First-principles data

orthorhombic MnFe3O5 (Cmcm) was studied in r2SCAN+U, where its elastic constant (C11) equals 342 GPa, its elastic constant (C12) equals 118 GPa, its elastic constant (C13) equals 117 GPa, its elastic constant (C22) equals 285 GPa, its elastic constant (C23) equals 130 GPa and its elastic constant (C33) equals 294 GPa.